compound; space group; case; theory; remark; result
Nb4N3; I4/mmm; vacancy-mediated migration of Ta, replacing niobium, with a niobium-site vacancy as its partner; r2SCAN; -; "Bader charge of Ta (in the lowest state) 1.37 e; magnetic moment of Ta (in the lowest state) 0 μB; relaxation volume (in the lowest state) -3.9 Å³; shortest Ta-N distance (in the lowest state) 2.10 Å"
tantalum interstitial in hydrogenated SiCN glass, 39 at.% hydrogen; -; in the +3 charge state, mean over the most stable site of each cell; r2SCAN; "the glass is a bond-switching model; an electronic state is unsure"; "Bader charge of Ta 2.27 e; net spin moment 0.5 μB"
interstitial Ta impurity in carbon-doped silicon oxide (SiCOH) with 2 CH3 per 3 Si; -; charge state 0, averaged over cells; r2SCAN; "the glass is a bond-switching model; a saddle is unconfirmed; an electronic state is unsure; charge or spin leaves the guest in some cells"; "Bader charge of Ta (at the transition state of migration) 1.21 e; net spin moment (at the transition state of migration) 3 μB; distance from Ta to its nearest atom (at the transition state of migration) 1.77 Å; strain energy of the glass (at the transition state of migration) 8.68 eV"
tungsten hemicarbide; P-31m; vacancy-mediated migration of Ta, replacing tungsten, with a tungsten-site vacancy as its partner; r2SCAN; -; "Bader charge of Ta (at the transition state) 1.32 e; magnetic moment of Ta (at the transition state) 0 μB; relaxation volume (at the transition state) -1.4 Å³; shortest Ta-C distance (at the transition state) 2.11 Å; shortest Ta-W distance (at the transition state) 2.66 Å"
clean (100) facet of the cubic polymorph of TaN (distorted structure); -; "surface Ta atom (bonded to 5 N and H, and to C of the adsorbate; 0.6 Å below the adsorbate-free surface's top heavy atom) beside intact adsorbed AlMe2(OiPr), at a coverage of 0.65/nm²"; r2SCAN on r2SCAN+rVV10 geometries; "the thin slab distorts; the surface is metastable, as it has a lower form"; "Bader charge of Ta (ground state) 1.71 e; Bader charge of Ta (with the core hole, counting its charge) 1.20 e"